| formula | case | functional | remark | film energy relative to the wurtzite-type film [meV per formula unit] |
|---|---|---|---|---|
| GaN:B (4.17 cat%), layered hexagonal structure with the layers fixed flat | wz (0001) in-plane lattice, ε<sub>∥</sub> = +1%, 1 SQS, Ga<sub>46</sub>B<sub>2</sub>N<sub>48</sub> | HSE06 on r2SCAN+rVV10 geometries | not checked against measurements | 494.1 |
| GaN:Sc (33.3 cat%), layered hexagonal structure with the layers fixed flat | wz (0001) in-plane lattice, ε<sub>∥</sub> = -3%, 1 SQS, Ga<sub>32</sub>Sc<sub>16</sub>N<sub>48</sub> | GGA-PBEsol | not checked against measurements | 475.8 |